Simulation summary

## MnPt5 (Cmmm)
r2SCAN meta-GGA results
wavenumber of the lowest-lying optical phonon at the Brillouin zone centre (negative if imaginary): 93.24 1/cm

## Cu₂Al₂SeSTe₂ (C2, monoclinic)
r2SCAN meta-GGA results
a-axis lattice constant: 12.69 Å
b-axis lattice constant: 5.763 Å
lattice parameter c: 5.756 Å
mass per unit volume: 4.832 g/cc
mean distance to the closest neighbouring atom: 2.391 Å
interaxial angle β in the conventional cell: 116.7 deg